Computed values

Al2Se5 in #87, -2% axial strain in the [100] direction by rMGGAC -> calculated direct gap Eg,dir 2.417 eV
Al2PtRu2Ti in #65 by PET-OMAD-S (machine-learned potential) (remark: without LO-TO splitting) -> highest-frequency Γ mode without LO–TO splitting 342 1/cm
Be2Zn3SSe4 in R3m by AK13 -> calculated band-gap energy 3.35 eV
gittinsite (ZrCaSi2O7) by r²SCAN -> heat of formation -3.35 eV/atom
τ-MnAl in P4/mmm by BEEF-vdW -> net magnetic moment μ 1.17 Bohr magnetons per atom
In2BNP2 in #8, -1.5% axial strain in the [001] direction by HISS -> mean atomic volume 16.6 Å^3/atom
PdLuAs in #62 by LDA -> calculated band-gap energy 0.00 eV
La2W4SiGe3C2 in I4mm, +0.8% uniaxial strain along [110] by rev-vdW-DF2 -> DOS within ~0.4 eV of EF 0.452 states/eV per atom
CdAuI3 in #12 by SevenNet-0+D3(BJ) (machine-learned potential) (remark: doubtful: it relaxed to a cell whose proportions differ from the given one's by over 8%) -> heat of formation -0.61 eV/atom
CrTi2 in #63, under biaxial strain of -0.5% in the (001) plane by LAK -> calculated band-gap energy 0.00 eV
PbBa2F6 in #71, under biaxial strain of +1.6% in the (010) plane by optB88-vdW -> lowest zone-centre optic mode frequency (negative when imaginary) 51.97 1/cm
CuAg in #129, lattice parameters set to RhCu values by r²SCAN -> average nearest-neighbor distance ⟨dNN⟩ 2.496 angstrom, ⟨d⟩ from the Ag site to its 12 NNs 2.699 angstrom
WMoS3Te in P3m1, on the lattice of WVS3Te by rVV10 (remark: without LO-TO splitting) -> highest-frequency Γ mode without LO–TO splitting 425 1/cm
GaFe8 in #139 by PET-OMat-S (machine-learned potential) -> mean atomic volume 11.7 Å^3/atom
Janus SnSSe in P3m1, +3% uniaxial strain along [11-20] by LDA -> strain energy 6.003 meV atom⁻¹, stress along the uniaxial loading direction (positive for tension) 2.774 GPa
HgTe in F-43m, -1.5% uniaxial strain along [110] by r²SCAN -> crystallographic density Dx 7.692 g cm⁻³, average nearest-neighbor distance ⟨dNN⟩ 2.844 angstrom, shortest bond length from Te to its first coordination sphere 2.844 angstrom, maximum distance from Te to its first-shell neighbors 2.846 angstrom, strain averaged over the two transverse directions 0.519 % [observed: unstrained HgTe (coloradoite, F-43m): density = 8.07 g/cm³ (natural mineral)]